Computed values

Q: What does PBEsol give for Ni_{Pd} in intermetallic MgPd2Au5 (#55) (1 in 8)?
A: The substitutional energy is 0.78 eV.